{"formula": "Ca₃ZnO₄ (calcium zinc oxide)", "sg": "Cmmm, No. 65", "case": "uniaxial strain ∥ [001]: -0.8%", "xc": "r²SCAN", "longest distance from Zn to its first shell of neighbours [Å]": 2.369, "mean transverse strain [%]": 0.288}
{"formula": "Y₂NiZnSi₂ (yttrium nickel zinc silicide)", "sg": "Pmm2, No. 25", "case": "pressure: 2.5 GPa", "xc": "r²SCAN", "longest distance from Zn to its first shell of neighbours [Å]": 2.365, "change in volume [%]": -2.404}
{"formula": "orthorhombic copper zinc silicon sulfide", "xc": "r²SCAN", "longest distance from Zn to its first shell of neighbours [Å]": 2.365}
{"formula": "Cu4ZnAl", "sg": "C2/m", "case": "+1.5% biaxial strain in the (100) plane", "xc": "GGA-PBEsol", "longest distance from Zn to its first shell of neighbours [Å]": 2.706, "strain normal to the (100) plane [%]": -1.294}
{"formula": "Rh-Pt-Zn compound RhPt₂Zn", "sg": "Cmmm, No. 65", "xc": "r²SCAN", "longest distance from Zn to its first shell of neighbours [Å]": 2.758}
{"formula": "AsGe₂P₂SbZn₂", "sg": "P1, No. 1", "case": "(001) in-plane biaxial strain of +0.8%", "xc": "HSE", "longest distance from Zn to its first shell of neighbours [Å]": 2.628, "strain normal to the (001) plane [%]": -0.739}
{"formula": "Ca2ZnNi2", "sg": "Immm", "case": "+0.8% biaxial strain in the (100) plane", "xc": "r²SCAN", "longest distance from Zn to its first shell of neighbours [Å]": 2.457, "strain normal to the (100) plane [%]": -0.714}
{"formula": "ZnGeO₃ (zinc metagermanate)", "sg": "Amm2, No. 38", "case": "uniaxial strain ∥ [010]: +3%", "xc": "r²SCAN", "longest distance from Zn to its first shell of neighbours [Å]": 2.101, "mean transverse strain [%]": -1.113}